Calculated properties

compound	system	theory	remark	result
Si₂₈B₂₄N₅₄C₈H₁₀ model of amorphous SiBCN with 8 at.% hydrogen	reaction Si-N + H2O → Si-OH + H-N of one molecule with one Si-N bond, one 1.86 Å bond picked for low TS energy and forming Si–N–Si angles of 107° and 119°, with 3 N and 1 C on the attacked Si and 3 Si on the leaving N	rev-vdW-DF2 on r²SCAN+rVV10 geometries	the same calculation in r2SCAN+rVV10 missed its lab check on reaction energies; the glass is a bond-switching model; this glass's gap and easiest reactions may be those of defects	reaction energy relative to the gas-phase molecule and the pristine glass (negative = exothermic) -1.55 eV
beta-silicon nitride	defect pair of carbon incorporated on the nitrogen sublattice and germanium incorporated on the silicon sublattice, charge 0, spin 1/2, on the N site with 3 Si at a mean 1.73 Å, about Cs symmetry, nucleus: Si with 4 N at 1.72 to 1.75 Å, 3.45 Å from the atom with the most spin, mean of 2 alike	PBEsol on HSE06 geometries	-	spin-up minus spin-down electron count in the atom's Voronoi cell 0.001 electrons
Ta-doped 180° (100) domain wall (Ta on the Hf site) in the polar orthorhombic Pca2_1 phase of HfO₂	tetragonal order parameter of equal sign on both sides, polar layers in registry, charge q = +1, defect at (0, 0, 0) referred to the nonpolar parent cell, 51 Å² of wall per defect, wall moves by O shifting within its tetrahedral cation cage	HSE06 on r²SCAN+rVV10 geometries	not checked against measurements; the fixed cell favours places midway through a step; depends on the cell's width; uncorrected for its images' field, which can attract the wall	energy barrier for the domain wall to step through the defect in the easier direction 0.603 eV; harder-direction activation barrier for a domain-wall step across the defect 0.603 eV; overall migration barrier of the domain wall past the defect in the easier direction 0.603 eV; overall barrier to wall passage through the defect, higher-barrier direction 0.603 eV
Langmuir–Hinshelwood step N(CH₃)₂* + H₂O* → HN(CH₃)₂* + OH* on Mo(110)	-	r²SCAN+rVV10//rev-vdW-DF2	not checked against measurements	Δ_rE for separately adsorbed species -0.76 eV
cubic diamond (carbon)	niobium on a lattice site, lowest-energy structure taken separately for each charge	DD-r²SCAN	-	(+1/0) thermodynamic transition level above the valence band edge 2.54 eV; rate of change with pressure of E_T − E_V for the (+1/0) level 4 meV/GPa; pressure coefficient of the (+1/0) transition level relative to the conduction band, as depth below the CBM 1 meV/GPa
the aqueous cleavage of the W-O bond of WO2(OH)-OWO2OH (a cluster model of WO3) by OH⁻	6 further explicit waters, etchant at 1 mol/L, hydrolysis	ωB97M-V/SMD//B3LYP-D4	this method missed its lab check; the metal has fewer neighbors than in many solids, so may react far more easily than its film; the metal may hold too few waters; ωB97M-V's barriers on metals are below measured ones; forms with a further bridge, which can be much lower, were left out	ΔG‡(25 °C, largest rise from reactants or any earlier minimum) 16.2 kJ mol⁻¹; log10 of the Eyring rate constant per bond (s⁻¹) at 25 °C and 1 M etchant 9.9
bare monoclinic HfO2(001)	ordered monolayer of the thiol C11H24S (R-SH → RS* + H*, R = undecyl, H* on a surface anion), 3.79 molecules per nm², 1 per cell	optB88-vdW on rev-vdW-DF2 geometries	not checked against measurements	energy change per molecule on reaction of the gas with the uncoated surface (negative if energy is released) -2.77 eV
Ru(0001)-(2×2) with 0.25 ML of O in hcp sites	surface Ru atom (bonded to 9 Ru, and to C of the adsorbate; 1.2 Å below the adsorbate-free surface's top heavy atom) beside the adsorbed product of the step RuCp2 → Ru(C5H5)* + C5H5*, coverage = 0.99/nm2	r²SCAN ΔSCF on r²SCAN+rVV10 geometries	its lab check passed, but had no case like this; the product may have lower forms	Ru 3d5/2 core-level binding energy (CLBE, Fermi-level reference, aligned to one measured peak) 279.65 eV; ΔBE(Ru 3d5/2) vs. the substrate peak -0.35 eV; Ru 3d5/2 CLS in the initial-state approximation, relative to the substrate peak -0.32 eV; Ru 3d5/2 XPS shift due to final-state effects, measured from the substrate's own peak -0.03 eV
amorphous InGaZnO4	O atom (neighbours Ga at 1.95 Å (which has 5 O), In at 2.04 Å (6 O), In at 2.13 Å (6 O)), defect-free, quenched sample 8, 1 eV broadening, energy scale calibrated to ZnO's measured peak	LAK with a full core hole on r²SCAN geometries	not checked against measurements; a learned potential made the glass	oxygen K-edge photoabsorption cross section at peak 1 of 2 0.91 Mb; X-ray absorption cross-section σ at the 2nd of 2 O K-edge peaks 0.96 Mb
wurtzite aluminum nitride	oxygen incorporated on the nitrogen sublattice, charge 0, spin 1/2, about Cs symmetry, nucleus: O with 4 Al at 1.85 to 2.03 Å, part of the defect, 2.03 Å from the atom with the most spin	HSE06 hybrid DFT	this charge is never the stable one	¹⁷O isotropic hyperfine coupling constant -254 MHz; axial component of the ¹⁷O hyperfine tensor, (A∥ − A_iso)/2 -9.48 MHz; ¹⁷O C_Q -0.87 MHz; asymmetry of the EFG tensor 0.35; spin-up minus spin-down electron count in the atom's Voronoi cell 0.108 electrons; net s-electron spin within the atom's projector augmented-wave sphere 0.026 electrons
slab model of the orthorhombic Pca21 Hf₀.₅Zr₀.₅O₂ (011) surface (free-standing, 8 cation layers)	polar axis c, Hf and Zr in alternate planes, at -1.5% biaxial strain, bare, faces named by its polarization as cut	HSE06 on r²SCAN+rVV10 geometries	not checked against measurements; the film left that phase as it relaxed, and what it became depends on the search	surface excess energy per unit area, averaged over both sides and referenced to the equally strained crystal 1.198 J m-2; energy with respect to strain-free monoclinic bulk (P21/c) 424.1 meV per cation; vacuum level difference between the polar faces (positive minus negative) 0.00 eV
amorphous SiO₂ with 4.1 OH/nm²	RuO4 adsorbed on a full inhibitor layer of 1,2,4-triazole (bound by triazole + OH* → C2H2N3* + H2O; 3.4 per nm²), cell footprint 1.45 nm²	transition-state theory on r²SCAN+rVV10	not checked against measurements; one patch of a glass that a learned potential made; the slab has a lower form; with estimated vibrations	Arrhenius activation energy for molecular desorption (250 °C) 0.43 eV; lg(A/s⁻¹) for desorption of the undissociated molecule, T = 250 °C 15.4; log10 of the molecular desorption rate constant in s⁻¹ at 150 °C 10.3; log10 of the molecular desorption rate constant in s⁻¹ at 250 °C 11.3; log10 of the molecular desorption rate constant in s⁻¹ at 350 °C 11.9
the gas-phase dissociation MoF4 → MoF3 + F	-	CCSD(T)//ωB97X-D3(BJ)	not checked against measurements	bond dissociation energy at 0 K 4.45 eV
fcc Rh(100) with a C coverage of 7.8 atoms/nm², randomly deposited and annealed	averaged over 2 independent structures, in-plane cell area 116 Å²	r2SCAN meta-GGA	not checked against measurements	share of surface-reflected electrons that conserve k∥ 0.50; share of reflected electrons that change band 0.36
bare Cu(111)	ordered monolayer of the phosphonic acid C12H27O3P (R-PO(OH)2 → RPO3H* + ½ H2, R = dodecyl), 4.55 molecules per nm², 1 per cell	optB88-vdW on rev-vdW-DF2 geometries	not checked against measurements; noisy by about 0.05 eV	surface work function prior to functionalisation 5.06 eV
Al(CH₂CHCH₂)–N(CH₃)₂ bond cleavage in adsorbed Al(CH₂CHCH₂)(N(CH₃)₂), leaving Al(CH₂CHCH₂)* and N(CH₃)₂*, on the Al/Ir-terminated (110) surface of IrAl	-	RPBE//rev-vdW-DF2	-	activation energy from the adsorbed reactant 0.95 eV